Task: estimate the MACE-MPA-0 (machine-learned potential) result for SnGe2SiO8 [C2/m] (-1.5% biaxial strain in the (001) plane).
Answer: ΔE vs. the undeformed cell 5.467 meV per atom and average in-plane stress (tensile positive) -5.950 GPa

Task: estimate the PET-MAD-S 1.6 (machine-learned potential) result for TaNO [C2/m] (sheared by +2.25% between the [001] and [010] axes).
Answer: ΔE vs. the undeformed cell 1.155 meV per atom and shear stress component 1.267 GPa

Task: estimate the DFT (PBE) result for MgZnF4 [Cmmm] (+4.5% shear strain between [010] and [001]).
Answer: ΔE vs. the undeformed cell 3.109 meV per atom and shear stress component 1.873 GPa

Q: What does MACE-MPA-0 (machine-learned potential) give for ZrNbCN [P4mm] (+3% uniaxial strain along [001], other dimensions held)?
A: The ΔE vs. the undeformed cell is 14.31 meV per atom and the uniaxial tensile stress (negative in compression) is 11.72 GPa.

Task: estimate the Stillinger-Weber (force field) result for 10H-zinc sulphide (+2.4% strain along the [0001] axis, no transverse cell relaxation).
Answer: ΔE vs. the undeformed cell 3.566 meV per atom and uniaxial tensile stress (negative in compression) 2.372 GPa

Q: What does PET-MAD-S 1.6 (machine-learned potential) give for YIn2N3 [C2/c] (biaxial ε∥ = -1.5%, (001) plane)?
A: The ΔE vs. the undeformed cell is 6.631 meV per atom and the average in-plane stress (tensile positive) is -5.538 GPa.

Task: estimate the PET-OMat-S (machine-learned potential) result for CaMg14Nb [P-6m2] (biaxial ε∥ = -1.6%, (0001) plane).
Answer: ΔE vs. the undeformed cell 3.449 meV per atom and average in-plane stress (tensile positive) -1.533 GPa

Task: estimate the DFT (PBEsol) result for Ga2AlAs3 [Imm2] (biaxial ε∥ = -0.8%, (001) plane).
Answer: ΔE vs. the undeformed cell 1.042 meV per atom and average in-plane stress (tensile positive) -0.913 GPa